Computed values

ωB97M-V//ωB97X-D3(BJ) predicts that the vapor-phase abstraction reaction of WO₂Cl₂ with hydrogen atoms producing WO₂Cl and HCl (remark: this method missed its lab check on activation energies; strong spin-orbit coupling is left out) has a ΔH‡(298 K) relative to separated reactants on the doublet surface of 11.0 kJ mol⁻¹.
ωB97M(2)//PBE0-D3(BJ) gives the gas-phase reaction GaCl2(NHtBu) → GaCl2(NH2) + Me2C=CH2 (remark: not checked against measurements) a ΔH_298K for the reaction of 67.9 kJ mol⁻¹.
r2SCAN+rVV10 predicts that Hf₀.₅Zr₀.₅O₂ (Pca2₁) doped with Ge at 3.12% of the cation sublattice (stress-free, one quasi-random Zr16Hf15GeO64 cell) has an ECN(Ge) of 5.7, a mean bond distance of Ge to its bonded neighbours of 1.932 Å, an ECN(Hf) of 6.7, a mean bond distance of Hf to its bonded neighbours of 2.129 Å, an ECN(Zr) of 6.7 and a mean bond distance of Zr to its bonded neighbours of 2.141 Å.
ωB97M-V//ωB97X-D3(BJ) predicts that gaseous Ni(MeCp)F⁻ (anion of: fluoro(methylcyclopentadienyl)nickel) has a ground-state multiplicity of 2.
transition-state theory on HSE06-D3(BJ)//r2SCAN+rVV10 gives HfCl4 adsorbed on a full inhibitor layer of benzotriazole (bound by benzotriazole + OH* → C6H4N3* + H2O; 2.1 per nm²) on amorphous SiO2 with 4.1 OH per nm² (1.45 nm² cell) (remark: not checked against measurements; one patch of a glass that a learned potential made; the slab has a lower form; with estimated vibrations) an Arrhenius activation energy for molecular desorption (250 °C) of 1.19 eV, a common logarithm of k_des in s⁻¹ for the molecularly adsorbed species leaving intact at 150 °C of 3.1, a common logarithm of k_des in s⁻¹ for the molecularly adsorbed species leaving intact at 250 °C of 5.9 and a common logarithm of k_des in s⁻¹ for the molecularly adsorbed species leaving intact at 350 °C of 7.7.
CCSD(T)//ωB97X-D3(BJ) predicts that the gas-phase dissociative ionization e⁻ + Mg(OH)(OMe) → Mg(OMe)⁺ + OH + 2 e⁻ (remark: not checked against measurements) has a thermodynamic threshold (T = 0 K) of 12.04 eV.
PBE0-D3(BJ)/SMD//B3LYP-D4 gives the formation of NH₃ and SiF₃(OH) from SiF₃(NH₂) and H₂O in aqueous solution (undissociated molecules at 1 mol/L in pure water, no explicit solvent) (remark: checked against only a few measurements) a change in Gibbs energy on reaction at 25 °C of -29.2 kJ mol⁻¹.
PBEsol ΔSCF on r2SCAN+rVV10 geometries gives a surface Ga atom (bonded to 6 O; 1.5 Å below the surface's top heavy atom; one of 4 alike) of bare β-Ga2O3(010) (remark: its lab check passed, but had no case like this; the surface is metastable, as it has a lower form) a ΔEB(Ga 2p3/2) relative to the substrate line of -0.01 eV.
PBEsol (partly with r2SCAN force constants) + T-matrix and Boltzmann transport gives Si on Be's site in wurtzite BeO [P63mc] (neutral, averaged over directions) (remark: the same calculation in r2SCAN missed its lab check; rough, as a distortion around the defect is nearly unstable) a threshold defect concentration (10% decrease in lattice thermal conductivity κ_lat, 300 K) of 4.1e+18 per cm³ and a threshold defect concentration (50% decrease in lattice thermal conductivity κ_lat, 300 K) of 4.5e+19 per cm³.
ωB97M-V//ωB97X-D3(BJ) gives the gas-phase dissociation MoCp⁻ → Mo + Cp⁻ (remark: not checked against measurements) a D(0 K) of 1.54 eV.
ωB97M-V//r2SCAN+rVV10 with a CCSD(T) cluster correction gives the reaction Cl* + H* → HCl(g) (recombinative desorption; both atoms leave one Ge atom) with both atoms from the first of two neighbouring top atoms that aren't dimerised (GeH-Cl and GeH-H) on Ge(001)-2×1, otherwise covered with H, at +1.5% in-plane strain (2.64 nm² cell) (remark: not checked against measurements) a reaction energy with products at infinite separation of 1.65 eV, a reaction energy ΔE before by-product desorption, products adsorbed of 1.46 eV and an energy cost of desorbing the gaseous product from the surface of 0.19 eV.
LAK on r2SCAN geometries predicts that an In atom (neighbours O at 2.09, 2.16, 2.17, 2.17, 2.19 and 2.59 Å; nearest metal Ga at 3.00 Å; 4.67 Å from the defect) at an O vacancy (charge +1; the missing O was bonded to 1 In, 1 Ga and 1 Zn; nearest metals Ga at 1.8 Å, In at 2.3 Å, Zn at 2.6 Å, Ga at 3.4 Å and Zn at 3.5 Å) in amorphous multicomponent oxide with In, Ga and Zn cations in a mole ratio of 2:1:1 (remark: a learned potential made the glass; it may ionize in a larger cell; this form is never the stable one in HSE06) has an integrated s spin density within the atom's PAW sphere of 0.002 electrons, a p component of the local spin magnetization in the PAW sphere of 0.000 electrons and a nd↑ − nd↓ in the atom's PAW sphere of 0.000 electrons.